Simulation summary

Calculations on the zirconium titanium nitride Zr₂Ti₃N₅ in C2/m, monoclinic ([001] axis strained by +2.4%, remaining dimensions unchanged) with DFT (PBE) yield a density of states within about 0.2 eV of the Fermi level of 0.435 states/eV per atom, an energy relative to the unstrained cell of 7.795 meV/atom and a uniaxial stress, positive in tension of 9.805 GPa. Calculations on the yttrium lithium silicide YLiSi in P6̄2m, hexagonal (at the lattice parameters of YAgSi) with PW91 (remark: doubtful) yield a density of states within about 0.2 eV of the Fermi level of 0.102 states/eV per atom. With rSCAN, we obtain for TaWSe₂Te₂ in P3m1, trigonal a density of states within about 0.2 eV of the Fermi level of 0.481 states/eV per atom. Calculations on the strontium calcium ruthenium oxide SrCaRu₂O₆ in I4̄2m, tetragonal (ε_[100] = -1%, uniaxial) with DFT (PBEsol) yield a density of states within about 0.2 eV of the Fermi level of 0.871 states/eV per atom.